According to AM05, BaScAu(1 0 0) (P4/nmm, #129) (12.0 Å film) has an E_vac − EF of 1.4 eV.